Simulation summary

LDA predicts that WS2 (P63/mmc) (+1% uniaxial strain along [11-20]) has a lowest optical phonon at the zone centre (negative if imaginary) of 27.87 cm⁻¹.
PBEsol gives Ag5AuIn2 (C222) (+0.8% [010] uniaxial strain) a longest distance from Ag to its first shell of neighbours of 2.957 Å and a mean transverse strain of -0.328 %.
PBEsol gives BaGeCO (P3m1) (remark: doubtful) a formation energy of -0.5 eV per atom.
r2SCAN+D4 gives CsNC (Amm2) a hole mass (harmonic mean over directions) of 1.914 m_e.
PET-OMat-S (machine-learned potential) gives tiemannite (HgSe) ((001) plane strained biaxially by -1.2%) an energy relative to the unstrained cell of 1.032 meV/atom and a mean in-plane stress, positive in tension of -0.455 GPa.
PBEsol predicts that Cs2AgGaCl6 (P4/mmm) (pressurized to 2 GPa) has a change in volume of -5.517 %.
MACE-MPA-0 (machine-learned potential) predicts that SnPbGe2 (Pmm2) (applied [010]–[100] shear of +3%) has an energy relative to the unstrained cell of 0.661 meV/atom and a shear stress of 0.232 GPa.
r²SCAN gives Pb2RuMnO6 (I4/m) a magnetic moment of 0.1 μB per atom.
PBE gives La2FeAlO6 (P4/mmm) (pressurized to 6 GPa) a volume of 11 Å³ per atom.
r²SCAN predicts that Sr2TiRuO6 (I4/m) (remark: doubtful: it includes the strain energy of another functional's geometry) has a formation energy of -2.8 eV per atom.
PBE predicts that rhombohedral BiFeO3 (R3c) (pressurized to 2.5 GPa) has a largest spin moment on one atom of 3.677 μB. When BiFeO3 (R3c) at ambient pressure is measured, the ordered moment is 3.75 μB (for Fe).
PBEsol predicts that PdRh3 (Pm-3m) has a bulk modulus of 271 GPa.